First-principles data

1. Zn0.67Mg0.33O:Se (wurtzite, 4.17% of anion sites substituted), stress-free, one quasi-random Zn32Mg16O46Se2 cell: r2SCAN+rVV10 (remark: this method missed its lab check) optical permittivity perpendicular to c 3.83, optical permittivity along c 3.92
2. amorphous InGaZnO4 (cooled at 3 K/ps), O atom (bonded to 2 In and 2 Ga; 2.77 Å from the defect) at interstitial H (charge -1; as a hydroxyl; nearest metals Zn at 2.5 Å, In at 2.6 Å, In at 2.7 Å, In at 2.7 Å and In at 2.7 Å): LAK on r2SCAN geometries (remark: such values missed their lab check; a learned potential made the glass; metals trap two of the electrons, and in HSE06 such forms are almost never as stable as charge +1; includes a lasting rearrangement of the glass) quadrupole coupling C_Q of ¹⁷O -1.60 MHz
3. elementary step CpAl(N(CH3)2)2* → CpAl(N(CH3)2)* + N(CH3)2* over RuAl(110) with mixed Al/Ru termination: RPBE//rev-vdW-DF2 (remark: this method puts whole depositions too far uphill; an adsorbate's ring lies on the surface, and has nearly left its metal) reaction energy (each species adsorbed separately) 0.57 eV
4. TeO2 glass, reaction Te-O + NH3 → Te-NH2 + H-O of one molecule with one Te-O bond, at one 2.12 Å bond picked for a low product, with the attacked Te bonded to 4 O, and the leaving O to 2 Te at an angle of 141° to the bond: r2SCAN+rVV10 (remark: barely checked against measurements; a learned potential made the glass; other bonds change too; probably about 0.2 eV too low, to judge by coupled cluster on molecules; the highest of 2 saddles) activation barrier (from the molecule's lowest state beside the bond) 0.05 eV